Q: What does DFT (r2SCAN) give for HfSnO₄ (C2/m) (remark: doubtful: two programs disagree under PBEsol)?
A: The average lattice thermal conductivity at 300 K is 15.18 W m-1 K-1 and the mean κ_lat of the monoisotopic crystal at T = 300 K is 15.32 W m-1 K-1.

Q: What does PET-MAD-S 1.6 (machine-learned potential) give for Cd₃Se₂Te (Imm2)?
A: The average lattice thermal conductivity at 300 K is 4.833 W m-1 K-1 and the mean κ_lat of the monoisotopic crystal at T = 300 K is 4.896 W m-1 K-1.